Calculated properties

| formula | case | method | remark | result |
|---|---|---|---|---|
| Si solute at the CSL-matched Cu(111)‖Ru(0001) interface | on the Cu site 3.2 Å from the interface, 1 solute atom per 0.72 nm², 13:12 surface cell match, 16.1° rotation, Ru strained by -2.7% and -2.7% | r²SCAN | not checked against measurements; an idealized interface, with no sites tried inside the Ru | impurity segregation energy with respect to the substitutional position in bulk Cu (negative = attractive) -0.04 eV |
| Si at the Cu(111)/C-terminated 3C-SiC(-1-1-1) coincidence interface | 1 solute per 0.72 nm², 13:9 surface unit cell match, twist angle 13.9°, SiC strain -1.4% and -1.4% | r²SCAN | not checked against measurements; an idealized interface, with no sites tried inside the SiC | ΔE_seg for the most stable segregation site, bulk Cu substitutional reference (negative = attractive) -0.56 eV |
| Ni at the Cu/β-Si3N4 coincidence phase boundary, (111) plane of Cu against (0001) plane of β-Si3N4 | most compressed Cu site, solute density 1/0.50 nm⁻², coincidence cell 9:1, twist 0°, ε(Si3N4) = -0.3%, -0.3% | r²SCAN | not checked against measurements; an idealized interface, with no sites tried inside the Si3N4 | impurity segregation energy with respect to the substitutional position in bulk Cu (negative = attractive) -0.02 eV |
| Ti at the Σ5 (310)[001] symmetric tilt grain boundary in fcc Cu | one solute atom per 0.81 nm² | r²SCAN | this method missed its lab check | ΔE_seg for the most stable segregation site, bulk Cu substitutional reference (negative = attractive) -0.82 eV |